Task: estimate the r2SCAN+U shifted to the HSE06 gap result for NiPdF6 (R-3).
Answer: long-wavelength index of refraction 1.93, electronic contribution to the dielectric constant 3.73, refractive index at a wavelength of 589 nm 2.03, Δn(λ → ∞) 0.043, 589 nm birefringence 0.055 and Abbe number Vd 12

Task: estimate the r2SCAN+rVV10 shifted to the HSE06 gap result for diindium pentatelluride(I).
Answer: long-wavelength index of refraction 3.50, electronic contribution to the dielectric constant 12.3, refractive index at a wavelength of 589 nm 4.97, Δn(λ → ∞) 0.684, 589 nm birefringence 2.082 and direct optical absorption onset E_onset at 1 μm⁻¹ 1.69 eV

Q: What does r2SCAN+U give for MnTcO4Cl (C2/m)?
A: The net spin moment is 0.00 μB per atom.

Q: What does r2SCAN meta-GGA give for KNaCu2Se2 (P-3m1)?
A: The potassium electric field gradient (Vzz) is -1.62 ×10²¹ V/m², the asymmetry parameter of the electric field gradient at K is 0.00, the K quadrupolar coupling constant CQ (absolute value) is 2.36 MHz, the highest nuclear quadrupole resonance frequency of potassium is 1.18 MHz, the sodium electric field gradient (Vzz) is -0.147 ×10²¹ V/m² and the asymmetry parameter of the electric field gradient at Na is 0.00.